When a film with its surfaces parallel to the (100) planes of Co1 Ru1 Si2 (t ≈ 9 Å, outermost Ru atoms replaced with Pt) is calculated with DFT-PBE, the mean nearest-neighbor separation is 2.329 Å, the vertical height h between the lowest and highest atoms is 8.247 Å and the nearest-neighbour distance from a substitution site to the rest of the slab is 2.357 Å.
We ran PET-OMat-S (machine-learned potential) on Hf2 O8 Ti1 V1 (P-1) and found that its volume per atom is 11.6 Å³/atom.
When an isolated sheet of S1 Se1 W1 (Cm) (1L nanosheet) is calculated with DFT (LDA), the electron affinity χ is 3.96 eV.
We ran DFT-PBE on Co4 Mn1 Ni3 (P-4m2) and found that its electronic density of states near the Fermi level (within about 0.4 eV) is 1.217 states/eV per atom, its spin polarization near the Fermi level is -41.00 % and its largest single-site spin moment (m_max) is 3.030 Bohr magnetons.
When GeSi3 (P3m1) is calculated with RPBE, the theoretical largest energy gap near the Fermi level is 0.387 eV and the theoretical highest occupied to lowest unoccupied eigenvalue gap is 0.387 eV.
We ran DFT (LDA) on Al1 In1 O3 (R32) and found that its incompressibility is 216 GPa.
We ran rev-vdW-DF2 on rhombohedral dibismuth tritelluride (R-3m) (remark: doubtful: the gap is so narrow that the bands may be inverted) and found that its hole effective mass (harmonic mean over directions) is 0.083 mₑ. Experiment gives it a hole mass of 0.21 m_e (300 K).
When C1 N5 Ti6 (P2/m) is calculated with DFT (r2SCAN), the unit-cell parameter a is 5.213 Å, the b-axis lattice constant is 3.009 Å, the cell length c is 7.365 Å and the β (conventional cell) is 90.03 °.